Formula; Symmetry; Method; Remark; Heat of formation [eV atom⁻¹]
InGa7Te2Se6; P3m1; BLYP+D3(BJ); doubtful: it includes the strain energy of another functional's geometry; -0.48